First-principles data

| compound | system | functional | result |
|---|---|---|---|
| CH2CCHC(CH)O* on Al/Ru-terminated RuAl(110) | - | rev-vdW-DF2 | nearest surface Ru distance from adsorbate C 2.05 Å; nearest surface Al distance from adsorbate C 2.01 Å; nearest surface Al distance from adsorbate O 1.83 Å; longest intra-adsorbate C-C bond length 1.46 Å; adsorbate C–O bond length 1.35 Å |
| adsorbed CH2 on Ru(0001) with preadsorbed O at 11.8 atoms/nm² | slab cell with a surface area of 1.02 nm² | rev-vdW-DF2 | nearest surface Ru distance from adsorbate C 2.06 Å; maximum C-H bond length within the adsorbate 1.12 Å |